formula & space group & functional & remark & ΔH$_{mix}$ relative to Ba$_3$As$_2$S$_8$ (P$\bar{3}$m1) and Ba$_3$Bi$_2$S$_8$ (P$\bar{3}$m1) [meV atom⁻¹] \\
\hline
BiBa$_3$AsS$_8$ & P3m1 & DFT-HSE06 & doubtful: the cell and its end members may not have kept one structure & 9.702 \\